Calculated properties

Within DFT (LDA), BGaN₂ [P3m1, trigonal] is found to have an average electron effective mass of 0.40 m_e. Within DFT-PBEsol, Al₄Cu₂Ni [Cmmm, orthorhombic] is found to have an elastic-constant Debye temperature TD of 543.7 K. Within HSEsol, AuPt₉Sn₂ [P4/mmm, tetragonal] (biaxially strained by +2% in the (001) plane) (remark: doubtful) is found to have an energy difference ΔE with respect to the unstrained lattice of 5.416 meV/atom. Within SevenNet-0 (machine-learned potential), Ag₂AuMg₃ [P4/mmm, tetragonal] is found to have a G_VRH of 13.15 GPa, an isotropic Young's modulus in the Voigt–Reuss–Hill (VRH) scheme of 37.08 GPa, an elastic stiffness c11 of 73.06 GPa, an elastic stiffness c12 of 68.31 GPa, an elastic stiffness c13 of 65.26 GPa and an elastic stiffness c33 of 73.21 GPa.